Calculated properties

| formula | symmetry | method | remark | energy relative to the P4mm phase [meV per atom] |
|---|---|---|---|---|
| SrTiO3 | Amm2 | WC | doubtful: it includes the strain energy of another functional's geometry | -0.02 |
| rhombohedral BaTiO3 | R3m | GGA-PBE | - | -2.54 |